First-principles data

r²SCAN run on tetragonal ordered HfFeIrAl0.5Ga0.5 (P-4m2, #115), 2:2 superlattice finished: cell volume per atom = 14.5 Å3/atom
PBEsol run on hexagonal SnAlTi6 (P-6m2, #187), 1:1 superlattice finished: transverse wave speed cT in a polycrystalline solid = 2.616 km s⁻¹, ΘD (elastic) = 342.7 K
revTPSS run on cubic PtPdV6 (Pm-3, #200), 1:1 superlattice finished: calculated energy band gap = 0.00 eV
MACE-MPA-0 (machine-learned potential) run on NiPtAl4 (P4/mmm), 1 + 1 superlattice finished: enthalpy of formation = -0.67 eV atom⁻¹